| Compound | Case | Method | Remark | O 1s binding energy shift without final-state effects, relative to the O average in the defect-free film [eV] | O 1s binding energy shift without final-state effects, relative to the same atom in the absence of the defect [eV] |
|---|---|---|---|---|---|
| amorphous InGaZnO4 with a low mass density of 4.75 g cm⁻³ | O atom (bonded to 1 In and 2 Ga; 2.85 Å from the defect) at an O vacancy (charge 0; the missing O was bonded to 2 In and 1 Ga; nearest metals Ga at 1.6 Å, In at 1.8 Å, In at 2.4 Å, Ga at 3.4 Å and In at 3.6 Å) | r2SCAN meta-GGA | not checked against measurements; a learned potential made the glass; with the core hole its sign may differ | -0.09 | -0.04 |